Calculated properties

At the RPBE ΔSCF on r2SCAN+rVV10 geometries level, a C atom (in C8H13Pt; bonded to 3 H and Pt; C-Pt 2.05 Å) of the adsorbed product of the step Pt(MeCp)Me3 → Pt(MeCp)Me2* + Me* on clean Rh(111) surface (surface coverage 1.01 nm⁻²) (remark: its lab check passed, but had no case like this; the product may have lower forms; a charge-transfer final state, so the main line may lie higher) shows a C 1s BE (vs. E_F, one-point calibration to experiment) of 283.41 eV.
At the DFT-r2SCAN level, an In atom (neighbours O at 2.11, 2.11, 2.15, 2.21 and 2.55 Å; H at 1.79 Å; nearest metal Ga at 3.10 Å; 1.79 Å from the defect) at interstitial H (charge -1; as H on metal; nearest metals In at 1.8 Å, In at 1.8 Å, Ga at 3.0 Å, Ga at 3.1 Å and In at 3.3 Å) in a-InGaO (In:Ga = 2:1) (remark: not checked against measurements; a learned potential made the glass; usually not the lowest form at this charge; without the cell's charged background, about 0.2 eV higher per unit of positive charge; with the core hole its sign may differ) shows an initial-state contribution to the In 1s binding energy shift from the average over In atoms in the defect-free film of -0.07 eV and a ΔE_B(In 1s, initial state) with respect to the same site in the defect-free cell of 0.02 eV.
At the DFT-r2SCAN level, a Zn atom (bonded to 4 O; 3.84 Å from the defect) at an O vacancy holding one H (charge +1; as H on metal; the missing O was bonded to 2 Ga and 2 Zn; nearest metals Zn at 1.7 Å, Ga at 1.9 Å, Ga at 2.3 Å, Zn at 2.4 Å and Ga at 3.4 Å) in amorphous indium gallium zinc oxide with an atomic ratio of In:Ga:Zn = 1:3:2 (remark: such values missed their lab check; a learned potential made the glass) shows an electric quadrupole interaction constant C_Q(⁶⁷Zn) of 24.3 MHz and an EFG asymmetry parameter η of 0.86.
According to HSE06 at r2SCAN's lattice, the complex formed by a boron substitutional on silicon and a beryllium substitutional on silicon in 4H-silicon carbide (4H polytype, charge -1, C1 symmetry, local vibrational mode: the highest of 3, mainly a stretch of C-B) (remark: may lie within the host's longitudinal optical band) has a harm. freq. of 1020 cm-1.